First-principles data

## La$_6$In$_2$NO (space group Fm$\bar{3}$m)
DFT (PBEsol) results
bulk modulus B: 72 GPa

## VGeO$_4$ (space group I$\bar{4}$)
PET-OMat-S (machine-learned potential) results
frequency of the lowest Γ-point optical mode (negative values denote imaginary frequencies): 116.2 cm⁻¹

## ZrIr$_2$Ga (space group I4/mmm), in the unit cell of TiIr$_2$Ga
r2SCAN meta-GGA results
ρλ perpendicular to the c-axis: 78.69 10⁻¹⁶ Ω m²
bulk resistivity × MFP, c direction: 5.410 10⁻¹⁶ Ω m²

## BaCaMgTe$_3$ (space group Cmcm), under biaxial strain of -3% in the (100) plane
DFT (PBEsol) results
calculated smallest direct gap: 1.269 eV